Computed values

DFT (r2SCAN) predicts that cubic Mo6GaSi (Pm-3, No. 200) has a density of states within about 0.2 eV of the Fermi level of 0.482 states/eV per atom.

hybrid DFT (HSE06) gives Mo3In (P4/mmm) (on the lattice of Ta3In) a density of states within about 0.2 eV of the Fermi level of 0.479 states/eV per atom and a mean Fermi velocity of 4.692 10⁵ m/s.